Computed values

Task: estimate the DFT-PBEsol result for AlHf₂(211) [#140].
Answer: surface energy 1.95 J/m²

Task: estimate the DFT-r2SCAN result for BeGeSb₂(114) [#122].
Answer: surface energy 0.75 J/m²

Q: What does r2SCAN+rVV10 give for AgBi₂Y(001) [#129]?
A: The surface energy is 0.76 J/m².

Task: estimate the r2SCAN+rVV10 result for Ga₁₅Ge₄PtSb₈Te₄(311) [#8].
Answer: surface energy 0.70 J/m²